DFT results

With RPBE on r2SCAN geometries, we obtain for vacancy-assisted hafnium migration in Cu (Fm-3m, #225) (on Cu's site, paired with a vacancy of Cu) (remark: not checked against measurements) a migration energy for three-dimensional diffusion of 0.57 eV, an E<sub>saddle</sub>,max (solute hops) − E<sub>min</sub> (solute–vacancy pair) of 0.40 eV and a vacancy–solute binding energy, positive for attraction of 0.15 eV. With HISS + transition-state theory with r2SCAN prefactors, we obtain for V_O in amorphous In-Zn-O (In:Zn = 2:1 at. ratio) (168-atom sample no. 7) (remark: a learned potential made the glass; not checked against measurements; corrected for the glass's own relaxation) an activation energy for defect diffusion (charge +2, 100–400 °C) of 1.56 eV and a log10 D<sub>0</sub> (cm²/s), q = +2, 100–400 °C of -1.4.